With ωB97X-D3(BJ), we obtain for the reactant complex of the gas-phase reaction MoO2Br2 + cyclo[NHSiH2NHSiH2] → MoO(cyclo[NSiH2NHSiH2])(OH)Br2 (singlet; second reactant: a molecular model of a silazane ring of two Si; surface modeled: silicon nitride) (remark: a structure keeps a stray imaginary mode) a molar entropy at 298 K and 1 bar referenced to the isolated reactants of -176.0 J/(mol K).